When tetragonal LuTiH4 (space group P4/mmm, tetragonal) is calculated with PET-OMAD-S (machine-learned potential), the transverse speed of sound in a polycrystal is 2.784 km/s and the elastic Debye temperature is 453.5 K.
When tetragonal Nb2FeRuSb2 (space group P-4m2, tetragonal) is calculated with PBEsol, the transverse speed of sound in a polycrystal is 2.939 km/s and the elastic Debye temperature is 373.0 K.
When tetragonal ZrScN2 (space group P4/mmm, tetragonal) is calculated with PET-OMAD-S (machine-learned potential), the transverse speed of sound in a polycrystal is 5.306 km/s and the elastic Debye temperature is 774.6 K.
When trigonal AlBPSb (space group P3m1, trigonal) is calculated with PBEsol, the transverse speed of sound in a polycrystal is 3.765 km/s and the elastic Debye temperature is 463.0 K.
We ran PBEsol on tetragonal YScNi2Bi2 (space group P-4m2, tetragonal) and found that its transverse speed of sound in a polycrystal is 2.519 km/s and its elastic Debye temperature is 303.3 K.
When cubic ordered K2Te0.25Se0.75 (space group Pm-3m, cubic) is calculated with PBEsol+D3(BJ), the transverse speed of sound in a polycrystal is 1.832 km/s and the elastic Debye temperature is 185.1 K.
When tetragonal ordered Sr0.5Ca0.5Te (space group P4/mmm, tetragonal) is calculated with PET-OMAD-S (machine-learned potential), the transverse speed of sound in a polycrystal is 2.215 km/s and the elastic Debye temperature is 226.7 K.
When trigonal Ga2BP3 (space group P3m1, trigonal) is calculated with PBEsol, the transverse speed of sound in a polycrystal is 4.079 km/s and the elastic Debye temperature is 521.7 K.
When cubic Y4Bi3As (space group Pm-3m, cubic) is calculated with PET-OMAD-S (machine-learned potential), the transverse speed of sound in a polycrystal is 2.176 km/s and the elastic Debye temperature is 235.1 K.
As measured, unstrained ZnS (phase not stated) has a Debye temperature of 336 K (from elastic constants extrapolated to 0 K). As measured, unstrained ZnS (sphalerite, F-43m) has a transverse speed of sound of 2.56 km/s. When hexagonal zinc sulfide (+0.8% uniaxial strain along [0001]) is calculated with PBEsol, the transverse speed of sound in a polycrystal is 2.846 km/s and the elastic Debye temperature is 353.6 K.
When cubic Y4BiAs3 (space group Pm-3m, cubic) is calculated with PET-OMAD-S (machine-learned potential), the transverse speed of sound in a polycrystal is 2.584 km/s and the elastic Debye temperature is 290.4 K.
We ran PBEsol on Ga2AlBN4 (space group P-42m) and found that its transverse speed of sound in a polycrystal is 5.266 km/s and its elastic Debye temperature is 818.7 K.
We ran PBEsol on Na3AgBr4 (space group Pm-3m) and found that its transverse speed of sound in a polycrystal is 1.745 km/s and its elastic Debye temperature is 199.2 K.
When SnO2 (rutile, P42/mnm) is measured, the transverse speed of sound is 3.84 km/s and the Debye temperature is 563 K. We ran PBEsol on anatase-type tin dioxide (space group I4_1/amd, tetragonal) and found that its transverse speed of sound in a polycrystal is 2.880 km/s and its elastic Debye temperature is 402.5 K.
We ran PET-OMat-S (machine-learned potential) on Na7LiSe4 (space group P-43m) and found that its transverse speed of sound in a polycrystal is 2.259 km/s and its elastic Debye temperature is 253.4 K.
We ran PBEsol on InGaN2 (space group R-3m) (-3% biaxial strain in the (0001) plane) and found that its transverse speed of sound in a polycrystal is 3.968 km/s and its elastic Debye temperature is 600.7 K.
We ran PET-OMAD-S (machine-learned potential) on orthorhombic TaTiAl6 (space group Cmmm, orthorhombic) and found that its transverse speed of sound in a polycrystal is 4.112 km/s and its elastic Debye temperature is 540.7 K.
We ran PET-OMAD-S (machine-learned potential) on ZrTi3N4 (space group Pm-3m) and found that its transverse speed of sound in a polycrystal is 4.952 km/s and its elastic Debye temperature is 759.6 K.
Measurements on unstrained Ge (cubic, Fd-3m) find a transverse speed of sound of 3.2 km/s. Measurements on unstrained Ge (diamond, Fd-3m) find a Debye temperature of 374 K (300 K). When diamond-cubic germanium (-0.75% biaxial strain in the (001) plane) is calculated with PBEsol, the transverse speed of sound in a polycrystal is 3.024 km/s and the elastic Debye temperature is 352.4 K.
We ran PBEsol on orthorhombic AgAuS (space group Cmcm, orthorhombic) and found that its transverse speed of sound in a polycrystal is 1.186 km/s and its elastic Debye temperature is 146.6 K.
When GaAl2As2Sb (space group I-4m2) is calculated with LDA, the transverse speed of sound in a polycrystal is 2.876 km/s and the elastic Debye temperature is 329.0 K.
We ran PBEsol on monoclinic ordered TaAs0.25P0.75 (space group C2, monoclinic) and found that its transverse speed of sound in a polycrystal is 3.248 km/s and its elastic Debye temperature is 427.6 K.
When cubic ordered ZnTe0.75S0.25 (space group P-43m, cubic) is calculated with PET-OMAD-S (machine-learned potential), the transverse speed of sound in a polycrystal is 2.122 km/s and the elastic Debye temperature is 239.4 K.
We ran PBEsol on rhombohedral ordered Mg0.5Zn0.5Se (space group R-3m, rhombohedral) (-1% biaxial strain in the (0001) plane) and found that its transverse speed of sound in a polycrystal is 2.728 km/s and its elastic Debye temperature is 338.8 K.
When trigonal silver aluminum sulfide (space group P3m1, trigonal) (+1.5% uniaxial strain along [0001]) is calculated with PBEsol, the transverse speed of sound in a polycrystal is 2.842 km/s and the elastic Debye temperature is 361.1 K.
We ran PBEsol on Rb3NaBr4 (space group Pm-3m) and found that its transverse speed of sound in a polycrystal is 1.505 km/s and its elastic Debye temperature is 149.4 K.
When Cu3AlIn2O6 (space group C2/m) is calculated with PET-OMAD-S (machine-learned potential), the transverse speed of sound in a polycrystal is 2.966 km/s and the elastic Debye temperature is 429.3 K.
We ran PET-OMAD-S (machine-learned potential) on cubic ordered Zr0.25Ti0.75NiSn (space group P-43m, cubic) and found that its transverse speed of sound in a polycrystal is 3.029 km/s and its elastic Debye temperature is 387.9 K.
When tetragonal ordered BaTe0.5S0.5 (space group P4/mmm, tetragonal) is calculated with PET-OMAD-S (machine-learned potential), the transverse speed of sound in a polycrystal is 2.021 km/s and the elastic Debye temperature is 200.5 K.
When cubic NbV3Fe4Sb4 (space group P-43m, cubic) is calculated with PET-OMAD-S (machine-learned potential), the transverse speed of sound in a polycrystal is 2.299 km/s and the elastic Debye temperature is 306.2 K.
We ran PBEsol on tetragonal AlB2P2As (space group I-4m2, tetragonal) and found that its transverse speed of sound in a polycrystal is 5.072 km/s and its elastic Debye temperature is 677.0 K.
When NbPd2 (space group Immm) is calculated with PBEsol, the transverse speed of sound in a polycrystal is 2.821 km/s and the elastic Debye temperature is 379.7 K.